DFT results

formula, method, transition-state Si–Cl bond length for the bond being broken [Å], "transition-state imaginary-mode wavenumber with immobile slab atoms, sign dropped [1/cm]", net Bader charge of the adsorbate at the transition state [e], zero-point energy contribution to the forward activation barrier [eV]
decomposition of SiCl₃F* into SiCl₂F* and Cl* over Si/Ti-terminated TiSi₂(131) in the C54 phase (lattice constants ordered a < b < c), rev-vdW-DF2, 2.17, 161, -0.28, -0.03